DFT results

Crystal; Symmetry; Case; Theory; Remark; Result; expt.
ordered Ga0.5Al0.5P; P3m1, No. 156; (11-20) slab, film thickness 7.8 Å; PET-MAD-S 1.6 (machine-learned potential); -; surface energy 0.86 J m-2; -
ordered Sb2Se1.5Te1.5; P-1, No. 2; (110) slab, film thickness 14.0 Å; PBE; doubtful: it includes the strain energy of another functional's geometry; surface energy 0.18 J m-2; -
HgZnSeTe; R3m, No. 160; -; PBE; -; bulk modulus 42 GPa; -
Pt2Te3; C2/m, No. 12; -; PBE+D3(BJ); -; "lattice parameter a 6.960 angstrom; unit-cell edge length b 4.018 angstrom; unit cell dimension c 16.81 angstrom"; -
Hf3ZrCN3; Cm, No. 8; -; PBEsol; -; DOS near E_F (about ±0.4 eV) 0.267 states/eV per atom; -
Sb2STe2; R3m, No. 160; 2D sheet, 2 layers thick; PBE+D3(BJ); doubtful; VBM depth below vacuum 5.68 eV; -
skippenite (Bi2Se2Te); R-3m; sheet, 1 layer; LDA; doubtful: it includes the strain energy of another functional's geometry; formation enthalpy -0.22 eV atom⁻¹; -
HfTaTe4; P2/m, No. 10; 2D sheet, layer count 1; PET-MAD-S 1.6 (machine-learned potential); doubtful: it includes the strain energy of another functional's geometry; formation enthalpy -0.64 eV atom⁻¹; -
ordered Ge0.1Si0.9; R3m, No. 160; -; PBEsol; -; "lattice parameter a 3.865 angstrom; unit cell dimension c 47.28 angstrom"; -
ScAl3O6; R3, No. 146; neutral missing Sc atom, 40-atom simulation cell, with respect to the elemental phases; PBEsol; -; energy of formation 12.92 eV; -
Cu (copper); Fm-3m, No. 225; (001) slab, film thickness 7.2 Å; PBE+D3(BJ); -; DOS near E_F (about ±0.2 eV) 0.365 states/eV per atom; -
ordered Hf0.5Ti0.5N; P4/mmm, No. 123; (110) slab, film thickness 8.8 Å; MACE-MPA-0 (machine-learned potential); -; surface energy 1.27 J m-2; -
ilmenite-type cadmium metastannate; -; -; HSE06; -; theoretical energy gap 2.73 eV; band gap = 3.07 eV (ilmenite)
orthorhombic tridymite (SiO2); C2221; (110) surface, 4.4 Å film; PBEsol+D3; -; electron affinity χ 2.31 eV; SiO2 (phase not stated): electron affinity = 0.9 eV
ordered Na0.75Li0.25H; Pm-3m, No. 221; -; PBEsol; -; "speed of sound (shear waves, polycrystal) 4.205 km/s; Debye temperature from elastic constants 594.8 K"; -
Ni2Pt4Ge3; Amm2, No. 38; -; SevenNet-l3i5 (machine-learned potential); -; average volume per atom 15.0 Å^3/atom; -